First-principles data

r²SCAN run on alumina (R-3c, no. 167), α-Al2O3 structure type, tensile axis ∥ [10-11], other σ_ij = 0 finished: lowest phonon frequency (over a small supercell's wavevectors without the translations, negative if imaginary, at 12.5% tensile strain) = 2.66 THz
r²SCAN run on nickel monoaluminide (Pm-3m, no. 221), shear plane (110), shear direction [001], remaining stresses zero finished: lowest phonon frequency (over a small supercell's wavevectors without the translations, negative if imaginary, at 14% shear strain) = 2.09 THz, lowest phonon frequency (over a small supercell's wavevectors without the translations, negative if imaginary, at 17.5% shear strain) = 1.29 THz
r²SCAN run on molybdenum disilicide (I4/mmm, no. 139), C11b crystal, shear plane (013), shear direction [100], cell otherwise free to relax finished: lowest phonon frequency (over a small supercell's wavevectors without the translations, negative if imaginary, at 17.5% shear strain) = 2.18 THz